Simulation summary

Task: estimate the PBEsol on rescaled r2SCAN geometries (VASP) result for Sn solute atom at an Si lattice site, coherent TB on (111), in Si (space group Fd-3m, no. 227) (q = 0, with respect to the same defect in the bulk) (remark: not checked against measurements).
Answer: site energy ΔE in a hexagonal (ABA) stacking environment, 1.2 Å from the central plane of the planar defect -0.049 eV and site energy at 2.0 Å from the fault center (cubic stacking) -0.013 eV

Q: What does ωB97X-D3(BJ) give for gaseous GaH(NMe3)⁺ (doublet, cation of: hydrido(trimethylamine)gallium)?
A: The ZPVE is 3.523 eV.

Q: What does scalar-relativistic PBE0 give for the isolated neutral Sn–Sn diatomic system (zero of energy at infinitely separated atoms, lowest electronic state obtained) (remark: not checked against measurements)?
A: The interaction energy at a separation of 0.35 Å is 9278.2 eV, the interaction energy at a separation of 0.4 Å is 6457.4 eV, the interaction energy at a separation of 0.45 Å is 4695.9 eV, the interaction energy at a separation of 0.5 Å is 3494.9 eV, the interaction energy at a separation of 0.6 Å is 1986.6 eV and the interaction energy at a separation of 0.7 Å is 1153.2 eV.

Q: What does ωB97M-V/SMD//B3LYP-D4 with no outer waters give for [In(C2O4)(H2O)4]⁺(aq) (octahedral, singlet, ligand bound by 2 carboxyl O; ligand, in any protonation state: oxalate)?
A: The ε_HOMO is -10.132 eV, the orbital energy of the possibly diffuse LUMO is 0.003 eV, the solvation free energy (continuum model) is -648.2 kJ/mol and the dipole moment μ about the centre of mass is 32.11 D.